First-principles data

Task: estimate the r²SCAN result for the crystalline Ir₃Zn/a-HfO₂ interface, with 2 interfacial O atoms per nm² (remark: a learned potential made the glass; this method failed its lab check).
Answer: effective work function 5.189 eV

Q: What does r²SCAN give for the interface between Sc₃In and Si(111)?
A: The interface energy is -0.59 J/m².

Task: estimate the HSE06 + SOC result for In0.1875Ga0.8125As0.25P0.75/In0.0625Al0.3125Ga0.625P on GaP(001).
Answer: electron barrier from the first layer into the second -0.148 eV, hole barrier from the first layer into the second 0.454 eV, theoretical first layer's gap 1.860 eV and theoretical second layer's gap 2.166 eV

Q: What does r2SCAN+rVV10 give for a film of tetragonal V₅Si₃(110) on tetragonal InGaP₂(100) [zincblende (110)]?
A: The shortest distance across is 2.35 Å and the interface dipole is -0.38 eV.

Q: What does dielectric-dependent PBE0 give for amorphous Ge0.7Er0.3O1.85 on GaN (remark: a learned potential made the glass; 4f levels left out)?
A: The theoretical insulator gap is 5.880 eV.

Task: estimate the r2SCAN with HSE06 band edges result for the interface between Rh₂P and ZnO(10-10) (remark: this method failed its lab check).
Answer: electron barrier 0.01 eV and hole barrier 2.49 eV

Task: estimate the dielectric-dependent PBE0 result for a-SmTaO₄ on a GaN substrate (remark: a learned potential made the glass; 4f levels left out).
Answer: theoretical insulator gap 5.753 eV

Task: estimate the r2SCAN with HSE06 band edges result for the interface between YSb and β-Ga₂O₃(001) (remark: this method failed its lab check).
Answer: electron barrier 0.04 eV and hole barrier 4.15 eV

Task: estimate the r2SCAN+rVV10 result for I4/mmm TiAl3(101) on P42/mnm CoF2(101) (remark: this method failed a lab check: work of separation).
Answer: work of separation 1.57 J/m²

Q: What does HSE give for a tetragonal CdSnP₂(110)/tetragonal ZnSnP₂(110) stack (remark: not checked against measurements)?
A: The valence offset (film less substrate) is -0.01 eV and the conduction offset (film less substrate) is -0.53 eV.

Q: What does r2SCAN+rVV10 give for a film of rhombohedral Ti₂O₃(0001) on antifluorite K₂S(111)?
A: The shortest distance across is 2.43 Å and the interface dipole is 3.10 eV.

Task: estimate the HSE06 + SOC result for GaSb/In0.5625Al0.4375As0.8125Sb0.1875 on GaSb(001).
Answer: electron barrier from the first layer into the second -0.345 eV, hole barrier from the first layer into the second 0.550 eV, theoretical first layer's gap 0.589 eV and theoretical second layer's gap 0.795 eV

Q: What does r2SCAN with HSE06 band edges give for the interface between Sc₃RuC₄ and Ge(110) (remark: this method failed its lab check)?
A: The electron barrier is 0.47 eV and the hole barrier is 0.18 eV.

Task: estimate the r2SCAN+rVV10 result for a film of cubic CoAl(111) on chalcopyrite CaGeN₂(110).
Answer: shortest distance across 1.82 Å and interface dipole 1.13 eV

Q: What does r2SCAN with HSE06 band edges give for the crystalline Ta₃Sc/a-ZrO₂ interface, with 4.5 interfacial O atoms per nm² (remark: a learned potential made the glass; doubtful)?
A: The hole barrier is 4.346 eV.

Q: What does r²SCAN give for the Ti(Cl) alloy at 800 K?
A: The free energy of segregation to grain boundaries is -0.310 eV, the segregation energy at the deepest site is -0.289 eV and the volume added per dissolved atom is 17.398 Å³.

Task: estimate the r²SCAN result for the Au₃Mo/a-HfO₂ interface (remark: a learned potential made the glass; this method failed a lab check: effective work function on HfO₂).
Answer: effective work function 4.557 eV

Task: estimate the r2SCAN+rVV10 with HSE06 band edges result for trigonal Ta₂C(0001) on a rhombohedral KPrS₂(0001) substrate (remark: this method failed a lab check: a barrier's change between two metals on one substrate; 4f levels left out).
Answer: electron barrier 2.78 eV and hole barrier 0.30 eV

Q: What does r²SCAN give for amorphous Al0.6Zr0.4O1.46N0.16 on InAs (remark: a learned potential made the glass; this method failed its lab check)?
A: The insulator density is 4.093 g/cm³ and the insulator's optical permittivity is 3.715.

Q: What does r2SCAN+rVV10 give for a film of cubic TiCoSb(110) on tetragonal CuGaSe₂(101)?
A: The work of separation is 1.35 J/m², the shortest distance across is 2.28 Å and the interface dipole is -0.52 eV.

Task: estimate the r2SCAN+rVV10 result for Fm-3m Co2FeAl(110) on P-4m2 AlInP2(100) [zincblende (110)] (remark: this method failed a lab check: work of separation).
Answer: work of separation 2.59 J/m²

Task: estimate the r2SCAN+rVV10 with HSE06 band edges result for a tetragonal PdSe(001)/tetragonal CdGeAs₂(100) stack.
Answer: valence offset (film less substrate) -0.43 eV and conduction offset (film less substrate) 0.03 eV

Q: What does r²SCAN give for LaIr2 on Ga2AsP(110)?
A: The interface energy is 0.05 J/m².

Task: estimate the r2SCAN+rVV10 result for Cd(0001) deposited on TiO₂(110) (rutile type).
Answer: spacing 2.28 Å

Task: estimate the r2SCAN+rVV10 with HSE06 band edges result for an orthorhombic PtO₂(110)/cubic ZnS(110) stack.
Answer: valence offset (film less substrate) 0.52 eV and conduction offset (film less substrate) -0.77 eV

Q: What does r2SCAN+rVV10 give for a film of hexagonal TaSi₂(0001) on tetragonal InGaAs₂(100) [zincblende (110)]?
A: The shortest distance across is 2.35 Å and the interface dipole is -0.03 eV.

Task: estimate the r2SCAN+rVV10 result for a film of cubic BaZrO₃(110) on monoclinic PbTi₃O₇(100).
Answer: work of separation 1.06 J/m², shortest distance across 1.84 Å and interface dipole 0.25 eV

Task: estimate the HSE06 + SOC result for Ge/Zn₀.₆₈₇₅Cd₀.₃₁₂₅S₀.₈₁₂₅Se₀.₁₈₇₅ grown on Ge(110) (remark: this method failed a lab check: barrier for electrons).
Answer: electron barrier from the first layer into the second -0.146 eV

Task: estimate the r2SCAN+rVV10 with HSE06 band edges result for a cubic Lu₂O₃(110)/tetragonal InGaP₂(112) [zincblende (110)] stack.
Answer: valence offset (film less substrate) -2.16 eV and conduction offset (film less substrate) 1.78 eV

Task: estimate the HSE06 + SOC result for AlP/Al0.3125Ga0.6875As on AlP(001).
Answer: electron barrier from the first layer into the second 0.508 eV, hole barrier from the first layer into the second -1.140 eV, theoretical first layer's gap 2.250 eV and theoretical second layer's gap 1.618 eV

Q: What does r2SCAN+rVV10 give for a film of tetragonal TiAl(101) on monoclinic Te₂O₅(10-1) (remark: this method failed a lab check: work of separation)?
A: The work of separation is 5.11 J/m².

Task: estimate the r²SCAN result for gold contact on GaAs, Au(001)/GaAs(001), with beryllium on the gallium site at the interface (incorporated dose: 0.78x10^14 at/cm2) (remark: a nearly equal site gives another shift; an idealized interface; this method failed its lab check on Si and Ge).
Answer: shift of the electron barrier (doped less clean) 0.14 eV